DFT results

niobium tungsten selenide (NbW3Se8) (space group Pmm2); optPBE-vdW; cell volume per atom 22 Å3/atom